Calculated properties

formula, space group, case, method, result
tetragonal LiCd₂GaTe₄, "I4̄2m, tetragonal", at 1.5 GPa, DFT (r2SCAN), "lowest ω_opt(Γ) (< 0 if imaginary) 39.97 cm^-1; relative permittivity ε_r (electronic contribution, averaged over directions) 7.020; polarization-averaged long-wavelength refractive index 2.650"
monoclinic LaY₃Sb₂Se₂, "Pm, monoclinic", -0.5% biaxial strain in the (100) plane, PET-OMAD-S (machine-learned potential), lowest ω_opt(Γ) (< 0 if imaginary) 54.34 cm^-1